Calculated properties

hydrogenated amorphous SiCN with 39 atomic percent hydrogen (simulated as Si$_{36}$N$_{22}$C$_{28}$H$_{54}$), reaction Si-C + NH3 → Si-NH2 + H-C of one molecule with one Si-C bond, at one 1.85 Å bond picked as typical, with the attacked Si bonded to 1 H, 1 N and 2 C, and the leaving C to 1 H and 3 Si at angles of 106°, 110° and 116° to the bond; PBE0-D3(BJ) on r2SCAN+rVV10 geometries (remark: not checked against measurements; the glass is a bond-switching model); energy of the molecule beside the bond before it reacts (relative to the free gas and the empty glass): -0.36 eV
porous OSG low-k dielectric (SiCOH) with Si:CH3 = 3:2 (represented by Si$_{27}$C$_{18}$O$_{45}$H$_{54}$), reaction Si-CH3 + HCl → Si-Cl + CH4 of one molecule with one Si-CH3 bond, at one 1.83 Å bond picked as typical, with the attacked Si bonded to 3 O and 1 C, and the leaving C to 3 H and 1 Si at angles of 110°, 111° and 111° to the bond; PBE0-D3(BJ) on r2SCAN+rVV10 geometries (remark: not checked against measurements; the glass is a bond-switching model); energy of the molecule beside the bond before it reacts (relative to the free gas and the empty glass): -0.40 eV